According to PET-OMat-S (machine-learned potential), LaPtNiSn (R3m) has a ΔH_f of -0.7 eV/atom. According to HSE06, V3Co2Ir (C2/m) has a near-Fermi-level density of states (DOS, window half-width ≈ 0.2 eV) of 0.770 states/eV per atom. According to PBEsol, MgAs2O6 (P-31m) has an average electron effective mass of 0.35 m0. According to PET-MAD-S 1.6 (machine-learned potential), VHf2NbC4 (Cmmm) has a softest optical mode frequency at q = 0 (negative if unstable) of 66.66 cm-1.